An isolated sheet of WMo2S5Te (Cm, #8) (thickness of 3 layers) was studied in HSE06+D3(BJ) (remark: doubtful), where its electron affinity equals 3.57 eV.

the AgHg2BSe4 (100) surface (I-4, #82) (14.4 Å thick film) was studied in r²SCAN+D4, where its electron affinity equals 5.17 eV.

Within HISS, the β-Co2As2O7 (110) surface (14.9 Å thick film) (remark: doubtful: the cells may differ in a second way, such as a distortion that only some of them made, so their differences needn't come from the stated change) is found to have an electron affinity of 3.77 eV.

the Fr2HgF2Cl2 (100) surface (I4/mmm, #139) (5.0 Å thick film) was studied in DFT-PBEsol, where its electron affinity equals 2.76 eV.

the tetragonal BaMoO4 (001) surface (9.5 Å thick film) was studied in hybrid DFT (HSE06), where its electron affinity equals 2.38 eV.

An isolated sheet of In2Al2S3Se was studied in PBEsol+D3, where its electron affinity equals 3.96 eV.

A (110) slab of AgCl (silver chloride) (P42/mnm, #136) (22.5 Å thick film) was studied in rVV10 (remark: doubtful: the cells may differ in a second way, such as a distortion that only some of them made, so their differences needn't come from the stated change), where its electron affinity equals 5.07 eV. In experiments on AgCl (Fm-3m), the electron affinity is 3 eV.

Within MS2, the B-Ta2O5 (001) surface (C2/c, #15) (8.0 Å thick film) is found to have an electron affinity of 5.28 eV. As measured, Ta2O5 (phase not stated) has an electron affinity of 3.3 eV.

A (110) slab of Li-Sc-Pd-Sn compound LiScPdSn (F-43m, #216) (4.6 Å thick film) was studied in DFT (LDA), where its electron affinity equals 2.51 eV.

Within DFT-PBEsol, the Ba4N2HBr (11-20) surface (R-3m, #166) (10.0 Å thick film) is found to have an electron affinity of 1.38 eV.

A sheet of PoBiBr (P3m1) (1 layer) was studied in rVV10 (remark: doubtful), where its electron affinity equals 4.10 eV.

the CsHgFCl2 (010) surface (P21/m, #11) (11.2 Å thick film) was studied in DFT (r2SCAN), where its electron affinity equals 3.45 eV.

the AgAsO3 (110) surface (C2/m, #12) (8.2 Å thick film) was studied in DFT-PBEsol, where its electron affinity equals 4.63 eV.

A (11-20) slab of RbTlS (rubidium thallium sulfide) (P3m1, #156) (10.7 Å thick film) was studied in hybrid DFT (HSE06), where its electron affinity equals 1.94 eV.

Within r²SCAN+rVV10, a (010) slab of In2MnZr2S6 (indium manganese zirconium sulfide) (C2/m, #12) (5.4 Å thick film) (remark: not the ground state) is found to have an electron affinity of 4.54 eV.

the CdInPSe (11-20) surface (R3m, #160) (6.3 Å thick film) was studied in DFT (r2SCAN), where its electron affinity equals 4.11 eV.

Within r²SCAN+D3(BJ), an isolated sheet of SnPt3S4Se4 (Cm, #8) (thickness of 2 layers) (remark: doubtful) is found to have an electron affinity of 4.99 eV.

The (001) surface of CsRb4I5 (Immm) (13.0 Å film) was studied in DFT (r2SCAN), where its electron affinity equals 1.31 eV.

A (110) film of Cs2Ga2As2O (about 8 Å thick (on the ordered crystal's own axes), with K for the outermost Cs) was studied in hybrid DFT (HSE06), where its electron affinity equals 1.95 eV.

Within DFT-PBEsol, the RhAsP (100) surface (P21/c, #14) (10.9 Å thick film) is found to have an electron affinity of 5.06 eV.

The (100) surface of Ag2S3 (Fdd2) (15.0 Å film) was studied in DFT-PBEsol, where its electron affinity equals 4.45 eV.

A (010) slab of CsZnInP2 (cesium zinc indium phosphide) (C2/m, #12) (6.2 Å thick film) was studied in DFT (LDA), where its electron affinity equals 3.67 eV.

A slab model of the (11-20) surface of LiBr (lithium bromide) (thickness t ≈ 8 Å) was studied in hybrid DFT (HSE06), where its electron affinity equals 1.84 eV.

The (100) surface of LaAgOSe (P4/nmm) (6.1 Å film) was studied in DFT-PBEsol, where its electron affinity equals 2.90 eV.

A (11-20) slab of SrCuSb (strontium copper antimonide) (P63/mmc, #194) (4.5 Å thick film) was studied in DFT-PBEsol, where its electron affinity equals 2.81 eV.

Within HISS, an isolated sheet of Zr3S2Se4 is found to have an electron affinity of 4.98 eV.

An isolated sheet of BiSb3Se4Te2 (Cm, #8) (thickness of 3 layers) was studied in HSE06@PBE (remark: doubtful), where its electron affinity equals 4.60 eV.

Within DFT-PBEsol, the (110) surface of rock-salt GaN (Fm-3m) (13.4 Å film) is found to have an electron affinity of 4.73 eV. In the lab, GaN (P63mc) shows an electron affinity of 4.11 eV (n-type).

Within DFT (LDA), a (100) film of KNa2VO4 (about 14 Å thick (on the ordered crystal's own axes), with Se for the outermost O) is found to have an electron affinity of 4.71 eV.

An isolated sheet of RhBr3 (rhodium bromide) (C2/m, #12) (1 layer thick) was studied in HSE06+D3, where its electron affinity equals 4.19 eV.

Within HSE06@PBE, a slab model of the (110) surface of ZrO2 (zirconium oxide) (thickness t ≈ 7 Å) is found to have an electron affinity of 1.90 eV.

the FeGeO3 clinopyroxene (110) surface (13.0 Å thick film) was studied in hybrid DFT (HSE06) (remark: doubtful), where its electron affinity equals 3.96 eV.